Computed values

crystal  theory  remark  q_Hirshfeld(Co) in the product [e]
oxidative addition reaction CoCl2 + N2H4 → Co(NH2)2Cl2 in the gas phase  ωB97X-D3(BJ)  a ground state's spin is unsure  0.32